DFT results

Crystal	System	Theory	Remark	Result
h-BN	Gd_B defect	r²SCAN+rVV10 with HSE06 band edges	-	most positive stable charge state 1 e; lowest value of q among the stable charge states -1 e
baddeleyite-type HfO2	Au_Hf defect, total magnetization (μB): 0 for q = -3, 1 for q = -4	HSE06	it has rearranged away from the named sites; one charge is never the lowest (negative U); such values missed their lab check	lattice relaxation energy in charge state -3, starting from the relaxed structure of charge state -4 1.94 eV; Huang–Rhys factor in charge state -3, starting from the geometry of charge state -4 85; ħω_eff, charge state q = -3, along the -3/-4 configuration coordinate 20 meV; ħω_eff, charge state q = -4, along the -3/-4 configuration coordinate 18 meV
V_O near the a-Al2O3/a-InGa3Zn2O8 interface	layer: amorphous InGa3Zn2O8, distance from interface 1: 2.6 Å, bonded atoms: 1 Ga + 2 Zn	r2SCAN	one site in one model; includes a wider rearrangement of the stack; not converged with the cell's size; a lower structure may be missing; the same calculation in HSE06 missed its lab check	effective correlation energy U_eff at charge state +1 -1.07 eV
Ru(0001), with a quarter layer of O in hcp hollows (2×2)	Si atom (in H4NSi3; bonded to H and N, and to O and 2 Ru of the surface; one of 2 alike) of reacted trisilylamine (split into H4NSi3 (on O and Ru) and 5 × H (on Ru)), coverage 0.99 per nm²	r²SCAN on r²SCAN+rVV10 geometries	other products may be lower	Si Bader charge (ground state) 2.29 e; Bader charge on core-ionised Si, counting the hole's positive charge 1.58 e; core-hole-induced increase in the adsorbate's Bader electron count (overestimates CT) 1.37